{"formula": "TiGeSi", "sg": "F222", "case": "+3% uniaxial strain along [100], other dimensions held", "xc": "DFT (PBEsol)", "mean distance to the nearest neighbour [Å]": 2.591, "shortest distance from Si to its first shell of neighbours [Å]": 2.590, "longest distance from Si to its first shell of neighbours [Å]": 2.880}
{"formula": "AlScGa4N6", "sg": "Cm, monoclinic", "case": "[001] axis strained uniaxially by -3.6%", "xc": "r2SCAN+D3(BJ)-ATM", "calculated band gap [eV]": 3.0}
{"formula": "Y3NbO7", "sg": "Cmcm", "xc": "DFT (PBE)", "density [g/cm³]": 5.363, "mean distance to the nearest neighbour [Å]": 2.096, "lattice constant a [Å]": 10.59, "lattice constant b [Å]": 7.351, "lattice constant c [Å]": 7.504, "mean distance from the Y site to its first shell of neighbours [Å]": 2.354}
{"formula": "SbCrF7", "sg": "P21/m, monoclinic", "xc": "DFT (r2SCAN)", "largest spin moment on one atom [μB]": 3.710}
{"formula": "ordered Ta0.5Nb0.5N", "sg": "P-6, hexagonal", "xc": "SevenNet-0 (machine-learned potential)", "lowest optical phonon at the zone centre (negative if imaginary) [cm⁻¹]": 95.42}
{"formula": "chromium(III) telluride", "sg": "R-3, rhombohedral", "case": "(11-20) plane strained biaxially by +1%", "xc": "DFT (PBEsol)", "density of states within about 0.2 eV of the Fermi level [states/eV per atom]": 0.320, "spin polarisation near the Fermi level [%]": 77.40, "largest spin moment on one atom [μB]": 3.015, "energy relative to the unstrained cell [meV/atom]": 1.302, "mean in-plane stress, positive in tension [GPa]": 0.885, "lab value": "unstrained Cr2Te3 (P-31c): ordered moment = 2.1 μB (for Cr, neutron diffraction)"}
{"formula": "VInC2", "sg": "R3m, rhombohedral", "case": "(11-20) plane strained biaxially by +3%", "xc": "DFT (PBE)", "energy relative to the unstrained cell [meV/atom]": 17.34, "mean in-plane stress, positive in tension [GPa]": 6.434}
{"formula": "Pb3Si", "sg": "P-4m2, tetragonal", "xc": "DFT (PBE)", "volume [Å³/atom]": 37}
{"formula": "CuPbAlAs2", "sg": "Pmmm", "xc": "DFT (PBE)", "volume [Å³/atom]": 27}
{"formula": "TaNbP2", "sg": "Cm", "xc": "PET-OMAD-S (machine-learned potential)", "lowest optical phonon at the zone centre (negative if imaginary) [cm⁻¹]": 124.8}
{"formula": "sodium bismuth sulfide", "sg": "P4/mmm, tetragonal", "case": "pressure: 1 GPa", "xc": "PW91", "volume [Å³/atom]": 23}
{"formula": "FeSrNO2", "sg": "P4/mmm, tetragonal", "case": "(001) plane strained biaxially by +1%", "xc": "SevenNet-0 (machine-learned potential)", "volume [Å³/atom]": 12}
{"formula": "zinc tin nitride", "sg": "Ima2, orthorhombic", "xc": "PET-OMat-S+D3(BJ) (machine-learned potential)", "formation energy [eV/atom]": -0.1}
{"formula": "Si3GeO8", "sg": "R-3", "case": "+3% biaxial strain in the (0001) plane", "xc": "DFT (PBEsol)", "lattice constant a [Å]": 6.661, "lattice constant c [Å]": 7.450, "density [g/cm³]": 4.958, "mean distance to the nearest neighbour [Å]": 1.822, "shortest distance from Si to its first shell of neighbours [Å]": 1.779, "longest distance from Si to its first shell of neighbours [Å]": 1.923}
{"formula": "rammelsbergite (nickel diarsenide)", "case": "+2.4% biaxial strain parallel to (001), zero out-of-plane strain", "xc": "DFT (PBEsol)", "density of states within about 0.2 eV of the Fermi level [states/eV per atom]": 0.426, "energy relative to the unstrained cell [meV/atom]": 16.00, "mean in-plane stress, positive in tension [GPa]": 6.483}
{"formula": "rhombohedral LAO", "sg": "R-3c, rhombohedral", "xc": "DFT (PBEsol)", "lattice constant a [Å]": 5.353, "lattice constant c [Å]": 13.04, "density [g/cm³]": 6.583, "mean distance to the nearest neighbour [Å]": 2.016, "shortest distance from Al to another atom [Å]": 1.899, "lab value": "a = 3.793 Å (perovskite, pseudocubic lattice parameter), density = 6.51 g/cm³ (pseudocubic perovskite, single crystal, 298 K)"}
{"formula": "Ge2N2O", "sg": "Cmc21, orthorhombic", "case": "(001) plane strained biaxially by +3%", "xc": "mBJ", "remark": "doubtful", "hole mass (harmonic mean over directions) [m_e]": 2.683}
{"formula": "ZrSn4S8Se2", "sg": "P3m1", "xc": "PET-MAD-S 1.6+D3(BJ) (machine-learned potential)", "volume [Å³/atom]": 23}
{"formula": "InNaO", "sg": "P4/mmm", "xc": "DFT (LDA)", "formation energy [eV/atom]": -1.1}
{"formula": "WSnO5", "sg": "Pmc21, orthorhombic", "xc": "HSE06@PBE", "calculated smallest direct gap [eV]": 3.623}
{"formula": "AlScIn2O6", "sg": "R-3, rhombohedral", "xc": "SevenNet-l3i5 (machine-learned potential)", "elastic constant C44 [GPa]": 65.80, "Poisson's ratio (Hill average)": 0.267, "longitudinal speed of sound in a polycrystal [km/s]": 6.687, "transverse speed of sound in a polycrystal [km/s]": 3.773, "elastic Debye temperature [K]": 552.4}
{"formula": "bismuth nickelate", "sg": "P4mm, tetragonal", "xc": "DFT (PBEsol)", "density of states within about 0.2 eV of the Fermi level [states/eV per atom]": 0.347}
{"formula": "potassium hexachlorotungstate(IV)", "sg": "Fm-3m, cubic", "xc": "SCAN", "density of states within about 0.2 eV of the Fermi level [states/eV per atom]": 0.963}
{"formula": "V3Ti2HfN6", "sg": "C2/m, monoclinic", "case": "[001] axis strained uniaxially by -2%", "xc": "PET-OMAD-S (machine-learned potential)", "volume [Å³/atom]": 9}
{"formula": "PbSnCs2I6", "sg": "P4/mmm, tetragonal", "xc": "PET-MAD-S 1.6 (machine-learned potential)", "volume [Å³/atom]": 50}
{"formula": "SnGe4SeTe4", "sg": "R3m", "case": "+0.75% uniaxial strain along [0001]", "xc": "PET-OMat-S (machine-learned potential)", "volume [Å³/atom]": 29}
{"formula": "WSnCu2O6", "sg": "R-3, rhombohedral", "xc": "DFT (r2SCAN)", "formation energy [eV/atom]": -1.5}
{"formula": "Y2Sc6CN", "sg": "Fm-3m, cubic", "xc": "PET-OMat-S (machine-learned potential)", "bulk modulus [GPa]": 71}
{"formula": "Si7C4Ge3", "sg": "R3m", "xc": "PET-MAD-S 1.6 (machine-learned potential)", "elastic constant C44 [GPa]": 76.77, "Poisson's ratio (Hill average)": 0.246, "Vickers hardness (empirical estimate) [GPa]": 11.53, "longitudinal speed of sound in a polycrystal [km/s]": 7.663, "transverse speed of sound in a polycrystal [km/s]": 4.448, "elastic Debye temperature [K]": 606.7}
{"formula": "strontium hydride fluoride", "sg": "F-43m, cubic", "xc": "LAK", "volume [Å³/atom]": 17}
{"formula": "SrBaTi2O6", "sg": "P4/mmm", "xc": "DFT (PBEsol)", "volume [Å³/atom]": 12}
{"formula": "SnCdO2", "sg": "P4mm", "case": "on the lattice of SnZnO2", "xc": "PBE+D3(BJ)", "remark": "doubtful", "hole mass (harmonic mean over directions) [m_e]": 0.831}